At the GGA-PBEsol level, HfTiB4 in P6/mmm (2 + 2 superlattice) shows a resistivity ρ at 300 K of 6 μΩ cm.